Computed values

When crystalline WN in contact with a-Al2O3, with 4.5 interfacial O atoms per nm² is calculated with r2SCAN (remark: a learned potential made the glass; this method failed its lab check), the eWF is 5.044 eV.

We ran r2SCAN on W3Ti in contact with a-ZrO2 (remark: a learned potential made the glass; this method failed a lab check: effective work function on HfO₂) and found that its eWF is 3.851 eV.

We ran r2SCAN on largely disordered BaNb in contact with a-HfO2, with 2 interfacial O atoms per nm² (remark: a learned potential made the glass; this method failed its lab check) and found that its eWF is 3.249 eV.

We ran r2SCAN on crystalline Nb3MoN4 in contact with a-ZrO2, with 7 interfacial O atoms per nm² (remark: a learned potential made the glass; this method failed its lab check) and found that its eWF is 5.020 eV.

When crystalline Ti3TaC4 in contact with a-HfO2, with 2 interfacial O atoms per nm² is calculated with r2SCAN (remark: a learned potential made the glass; this method failed its lab check), the eWF is 3.508 eV.

We ran r2SCAN on Ta3Sc in contact with a-ZrO2 (remark: a learned potential made the glass; this method failed a lab check: effective work function on HfO₂) and found that its eWF is 3.744 eV.

When crystalline AlTi on amorphous HfO2 with 2 O/nm² between them is calculated with r2SCAN (remark: a learned potential made the glass; this method failed its lab check), the eWF is 3.666 eV.

We ran r2SCAN on largely disordered CaCd in contact with a-ZrO2, with 2 interfacial O atoms per nm² (remark: a learned potential made the glass; this method failed its lab check) and found that its eWF is 3.480 eV.